[optB88-vdW] Hf₃CoNiSi₃ in No. 36 (remark: doubtful: it includes the strain energy of another functional's geometry): mixing energy relative to Hf₃Co₂Si₃ and Hf₃Ni₂Si₃ in the Cmcm structure = 1.579 meV atom⁻¹